compound	space group	functional	α_L (directional mean, 300 K, PBEsol) [10⁻⁶/K]	PBEsol mean coefficient of linear thermal expansion (CLTE) between 300 and 1000 K [10⁻⁶/K]	Grüneisen γ (PBEsol, 300 K)	PBEsol temperature derivative of pressure at constant volume at 300 K [MPa/K]	observed
Mn₂Fe₃Al₄	P3̄m1, trigonal	PBEsol, quasi-harmonic to first order	17.5	19.2	2.27	7.13	-
Sc7Ge2Te2	Imm2	PBEsol, quasi-harmonic to first order	12.5	13.2	1.58	2.93	-
anti-Th3P4-type La₄Bi₃	-	PBEsol, quasi-harmonic to first order	11.6	12.1	1.49	1.89	-
Mg₂Co₅B₄	Pbam, orthorhombic	PBEsol, quasi-harmonic to first order	9.0	10.6	1.61	5.80	-
CoNiSi4	R-3m	PBEsol, quasi-harmonic to first order	8.8	10.1	1.70	4.68	-
CuAlTe2	I-42d	PBEsol, quasi-harmonic to first order	7.6	8.2	0.90	1.30	linear thermal expansion coefficient = 9.13 10⁻⁶/K (chalcopyrite, powder, 298 K, average over directions, (2a+c)/3, X-ray diffraction)